First-principles data

Experimentally, CsI (Pm-3m) has an ionisation energy of 6.4 eV (photoemission threshold). At the DFT (PBE) level, cesium iodide (110) [Fm-3m, cubic] (11.1 Å film) shows an ionization potential (IP) of 5.15 eV.